Simulation summary

triclinic CuPH2Se4 (P1, No. 1) / DFT-HSE06 / calculated bandgap 2.2 eV